First-principles data

NiRb3O2 (space group P4_2/mnm, #136) was studied in r2SCAN+rVV10 (remark: the magnetic order is undecided), where its largest site-resolved magnetic moment equals 0.82 μ_B, its spontaneous magnetization equals 0.08 T and its lowest energy among non-FM spin configurations, referenced to FM equals 0.0 meV per magnetic atom.
Within r2SCAN meta-GGA, MnCuSrAsO6 (space group C2, #5) is found to have a largest site-resolved magnetic moment of 3.22 μ_B, a spontaneous magnetization of 0.00 T and a lowest energy among non-FM spin configurations, referenced to FM of -3 meV per magnetic atom.
VNbGdN4 (space group Amm2, #38) was studied in r2SCAN meta-GGA, where its largest site-resolved magnetic moment equals 6.87 μ_B, its spontaneous magnetization equals 0.98 T, its magnitude of the spin polarization at the Fermi level equals 44 % and its lowest energy among non-FM spin configurations, referenced to FM equals -11.4 meV per magnetic atom.
Within r2SCAN+U, NiCeCl6 (space group R-3, #148) (remark: the magnetic order is undecided) is found to have a largest site-resolved magnetic moment of 1.69 μ_B, a spontaneous magnetization of 0.12 T and a lowest energy among non-FM spin configurations, referenced to FM of 0.0 meV per magnetic atom.
Zr2FeP2 (space group P63/mmc) was studied in r2SCAN meta-GGA (remark: the magnetic order is undecided), where its largest site-resolved magnetic moment equals 1.81 μ_B, its spontaneous magnetization equals 0.25 T, its magnitude of the spin polarization at the Fermi level equals 31 % and its lowest energy among non-FM spin configurations, referenced to FM equals 4 meV per magnetic atom.
Pt3Eu3Si2P (space group P-62m, #189) was studied in r2SCAN+rVV10 (remark: the magnetic order is undecided), where its largest site-resolved magnetic moment equals 6.67 μ_B, its spontaneous magnetization equals 1.26 T, its magnitude of the spin polarization at the Fermi level equals 54 % and its lowest energy among non-FM spin configurations, referenced to FM equals 0.0 meV per magnetic atom.
NbCoTe2 (space group Pmna, #53) was studied in r2SCAN meta-GGA, where its largest site-resolved magnetic moment equals 1.22 μ_B, its spontaneous magnetization equals 0.00 T, its magnitude of the spin polarization at the Fermi level equals 0.0 % and its lowest energy among non-FM spin configurations, referenced to FM equals -5 meV per magnetic atom.
AlMn3TlO8 (space group Cm, #8) was studied in r2SCAN+rVV10, where its largest site-resolved magnetic moment equals 2.47 μ_B, its spontaneous magnetization equals 0.00 T and its lowest energy among non-FM spin configurations, referenced to FM equals -22 meV per magnetic atom.